Computed values

VN in P-6m2, Fe migration by the vacancy mechanism, on V's site, paired with a vacancy of V; r2SCAN; q$_{Bader}$(Fe) at the transition state: 1.09 e; m_Fe at the TS: 2.89 μB; saddle-point relaxation volume: 1.2 Å3; shortest Fe-N interatomic distance at the saddle point: 2.10 Å; shortest Fe-V interatomic distance at the saddle point: 2.62 Å
gaseous TiHCl3, name: trichlorohydridotitanium; binary-encounter-Bethe (BEB) theory on G0W0 levels//ωB97X-D3(BJ) (remark: not checked against measurements); σ$_{ion}$ (total, electron impact, 15 eV): 1.65 Å²; σ$_{ion}$ (total, electron impact, 20 eV): 5.17 Å²; σ$_{ion}$ (total, electron impact, 30 eV): 9.65 Å²; σ$_{ion}$ (total, electron impact, 50 eV): 13.1 Å²; σ$_{ion}$ (total, electron impact, 70 eV): 13.7 Å²; σ$_{ion}$ (total, electron impact, 100 eV): 13.2 Å²
interstitial Cl near the interface of SiO2 on Si3N4, 2.5 Å into the amorphous SiO2 from interface 2, bonded to 1 N at charge +1, bonded to 1 Si at charge -1; HSE06 (remark: one site in one model; this method missed its lab check); 0/-1 CTL referenced to the VBM of amorphous Si$_3$N$_4$: 1.22 eV; thermodynamic transition level (0/-1), energy below the conduction band minimum of amorphous Si$_3$N$_4$: 3.23 eV; 0/-1 CTL referenced to the VBM of amorphous SiO$_2$: 3.56 eV; thermodynamic transition level (0/-1), energy below the conduction band minimum of amorphous SiO$_2$: 3.91 eV
amorphous InGaZnO4 (cooled at 3 K/ps), O atom (bonded to 2 In, 1 Ga and 1 Zn at 1.96 to 2.47 Å), defect-free, quenched sample 6; HSE06 on r2SCAN geometries (remark: such values missed their lab check; a learned potential made the glass); oxygen-17 quadrupolar coupling C_Q: 5.87 MHz